{"formula": "ordered Sn0.5Ge0.5O2", "sg": "I41md, tetragonal", "xc": "vdW-DF-cx", "remark": "doubtful: it includes the strain energy of another functional's geometry", "energy of mixing from SnO2 and GeO2 in the P42/mnm structure [meV/atom]": 38.79}
{"formula": "ordered Sn0.75Ge0.25O2", "sg": "Immm, orthorhombic", "xc": "SevenNet-l3i5 (machine-learned potential)", "energy of mixing from SnO2 and GeO2 in the P42/mnm structure [meV/atom]": 29.05}